DFT results

With transition-state theory on RPBE//r2SCAN+rVV10, we obtain for the etch step (*O)2HfF2 + H2O(g) → (*O)HfF2(OH) + *OH (H2O breaking the Hf-O back bond; once the site has reacted with 1 HF; Hf in place of the reacting Si atom; the site also has a dative bond to *OH) on SiO2(101) surface in the α-cristobalite phase with a silanol number of 4.9 OH/nm² (single silanols) (1.63 nm² surface cell) (remark: r2SCAN+rVV10 missed its lab check on barriers) a log10 of the rate of crossing the barrier in s⁻¹ (from the gas at 1 Torr, per free site, 250 °C) of -3.0, a log10 of the rate of crossing the barrier in s⁻¹ (from the gas at 1 Torr, per free site, 600 °C) of -0.9, a log10 of the rate constant of crossing the barrier in s⁻¹ (from the adsorbed state, 25 °C) of -2.4, a log10 of the rate constant of crossing the barrier in s⁻¹ (from the adsorbed state, 250 °C) of 3.9 and a log10 of the rate constant of crossing the barrier in s⁻¹ (from the adsorbed state, 600 °C) of 7.3.
With transition-state theory on RPBE//r2SCAN+rVV10, we obtain for the etch step (*Si)3SiCl + HF(g) → (*Si)2SiClF + *SiH (HF breaking the Si-Si back bond) on Si(111) covered by 1 ML Cl (one per top Si atom) (1.15 nm² surface cell) (remark: r2SCAN+rVV10 missed its lab check on barriers; a higher saddle may lie on the way; other bonds change too) a log10 of the rate of crossing the barrier in s⁻¹ (from the gas at 1 Torr, per free site, 25 °C) of -40.8, a log10 of the rate of crossing the barrier in s⁻¹ (from the gas at 1 Torr, per free site, 250 °C) of -22.2 and a log10 of the rate of crossing the barrier in s⁻¹ (from the gas at 1 Torr, per free site, 600 °C) of -12.1.
With transition-state theory on RPBE//r2SCAN+rVV10, we obtain for the reaction SiH2Cl2(g) → SiHCl2* + H* (dissociative adsorption) at the two atoms of one dimer (bare Si and bare Si) on clean Si0.5Ge0.5(001)-(2×1) strained to Si (−2.0%) (2.36 nm² surface cell) (remark: r2SCAN+rVV10 missed its lab check on barriers; one random arrangement of the alloy) a log10 of the rate of crossing the barrier in s⁻¹ (from the gas at 1 Torr, per free site, 400 °C) of -2.6, a log10 of the rate of crossing the barrier in s⁻¹ (from the gas at 1 Torr, per free site, 600 °C) of -1.7, a log10 of the rate of crossing the barrier in s⁻¹ (from the gas at 1 Torr, per free site, 800 °C) of -1.1 and a log10 of the rate of crossing the barrier in s⁻¹ (from the gas at 1 Torr, per free site, 1000 °C) of -0.6.